DFT results

At the DFT (r2SCAN) level, a Zn atom (bonded to 4 O; 3.20 Å from the defect) at an O vacancy (charge +2; the missing O was bonded to 1 In, 1 Ga and 1 Zn; nearest metals In at 2.2 Å, Zn at 2.7 Å, Ga at 2.8 Å, Zn at 3.0 Å and Zn at 3.2 Å) in low-density a-InGaZnO4 (ρ = 5.24 g/cm³) (remark: such values missed their lab check; a learned potential made the glass) shows a C_Q(⁶⁷Zn) of 21.0 MHz and an EFG tensor asymmetry of 0.59.
According to DFT (r2SCAN), a Zn atom (with a share of the trapped electrons; neighbours O at 1.97, 2.04 and 2.07 Å; nearest metal Zn at 2.50 Å; 3.55 Å from the defect) at interstitial H (charge -1; as a hydroxyl; nearest metals Ga at 2.3 Å, Zn at 2.4 Å, Zn at 2.5 Å, Zn at 2.6 Å and Zn at 2.6 Å) in non-crystalline In–Ga–Zn oxide with [In]:[Ga]:[Zn] = 1:3:6 (remark: such values missed their lab check; a learned potential made the glass; metals trap two of the electrons, and in HSE06 such forms are almost never as stable as charge +1; includes a lasting rearrangement of the glass) has a C_Q(⁶⁷Zn) of 13.6 MHz and an EFG tensor asymmetry of 0.80.
At the LAK on r²SCAN geometries level, a Zn atom (bonded to 4 O; 3.33 Å from the defect) at interstitial H (charge -1; as a hydroxyl; nearest metals Zn at 2.6 Å, In at 2.7 Å, In at 2.8 Å, Zn at 2.9 Å and Zn at 2.9 Å) in amorphous In-Zn oxide (In:Zn = 1:3) (remark: such values missed their lab check; a learned potential made the glass; it may ionize in a larger cell; metals trap two of the electrons, and in HSE06 such forms are almost never as stable as charge +1) shows a C_Q(⁶⁷Zn) of 23.3 MHz.